{"compound": "Ta3VIr2Co4", "space_group": "Amm2", "method": "r2SCAN", "avg. distance from V to its 6 NNs [Å]": 2.392}
{"compound": "Br6CdV2", "space_group": "#12", "method": "r2SCAN+D3(BJ)", "avg. distance from V to its 6 NNs [Å]": 2.647}